According to a collision-limit estimate on ωB97M(2)//PBE0-D3(BJ), the gas-phase reaction Si(CF3)(OMe)3 → Si(OMe)3 + CF3 (remark: not checked against measurements) has a log10 of the upper-bound first-order rate constant (s⁻¹) in the high-pressure limit at 200 °C of -24.0, a log10 of the upper-bound first-order rate constant (s⁻¹) in the high-pressure limit at 300 °C of -16.4 and a log10 of the upper-bound first-order rate constant (s⁻¹) in the high-pressure limit at 400 °C of -11.0.
At the a collision-limit estimate on PBE0-D3(BJ) level, the gas-phase reaction CFCl3 → CCl3 + F (remark: not checked against measurements) shows a log10 of the upper-bound first-order rate constant (s⁻¹) in the high-pressure limit at 200 °C of -28.5, a log10 of the upper-bound first-order rate constant (s⁻¹) in the high-pressure limit at 300 °C of -20.5 and a log10 of the upper-bound first-order rate constant (s⁻¹) in the high-pressure limit at 400 °C of -14.8.
According to a collision-limit estimate on ωB97M-V//PBE0-D3(BJ), the gas-phase reaction Bi(vinyl)3 → Bi(vinyl)2 + vinyl (remark: not checked against measurements) has a log10 of the upper-bound first-order rate constant (s⁻¹) in the high-pressure limit at 200 °C of -6.3, a log10 of the upper-bound first-order rate constant (s⁻¹) in the high-pressure limit at 300 °C of -1.8 and a log10 of the upper-bound first-order rate constant (s⁻¹) in the high-pressure limit at 400 °C of 1.3.
At the a collision-limit estimate on r2SCAN-D4//PBE0-D3(BJ) level, the gas-phase reaction Mo(MeCp)(CO)2(NO) → Mo(MeCp)(CO)2 + NO (remark: not checked against measurements; a ground state's spin is unsure) shows a log10 of the upper-bound first-order rate constant (s⁻¹) in the high-pressure limit at 200 °C of -21.8, a log10 of the upper-bound first-order rate constant (s⁻¹) in the high-pressure limit at 300 °C of -14.6 and a log10 of the upper-bound first-order rate constant (s⁻¹) in the high-pressure limit at 400 °C of -9.6.
At the a collision-limit estimate on PBE0-D3(BJ) level, the gas-phase reaction Ge(SiH3)Cl3 → Ge(SiH3)Cl2 + Cl (remark: not checked against measurements) shows a log10 of the upper-bound first-order rate constant (s⁻¹) in the high-pressure limit at 200 °C of -23.4, a log10 of the upper-bound first-order rate constant (s⁻¹) in the high-pressure limit at 300 °C of -16.2 and a log10 of the upper-bound first-order rate constant (s⁻¹) in the high-pressure limit at 400 °C of -11.2.
According to a collision-limit estimate on PBE0-D3(BJ), the gas-phase reaction BEt2 → BEt + Et (remark: not checked against measurements) has a log10 of the upper-bound first-order rate constant (s⁻¹) in the high-pressure limit at 200 °C of -16.7, a log10 of the upper-bound first-order rate constant (s⁻¹) in the high-pressure limit at 300 °C of -10.4 and a log10 of the upper-bound first-order rate constant (s⁻¹) in the high-pressure limit at 400 °C of -6.0.
At the a collision-limit estimate on PBE0-D3(BJ) level, the gas-phase reaction Hf(NH2)2(NMe2)2 → Hf(NH2)(NMe2)2 + NH2 (remark: not checked against measurements) shows a log10 of the upper-bound first-order rate constant (s⁻¹) in the high-pressure limit at 200 °C of -28.8, a log10 of the upper-bound first-order rate constant (s⁻¹) in the high-pressure limit at 300 °C of -20.7 and a log10 of the upper-bound first-order rate constant (s⁻¹) in the high-pressure limit at 400 °C of -15.0.
At the a collision-limit estimate on ωB97M-V//PBE0-D3(BJ) level, the gas-phase reaction SnF2(OH)2 → SnF(OH)2 + F (remark: not checked against measurements) shows a log10 of the upper-bound first-order rate constant (s⁻¹) in the high-pressure limit at 200 °C of -33.6, a log10 of the upper-bound first-order rate constant (s⁻¹) in the high-pressure limit at 300 °C of -24.7 and a log10 of the upper-bound first-order rate constant (s⁻¹) in the high-pressure limit at 400 °C of -18.5.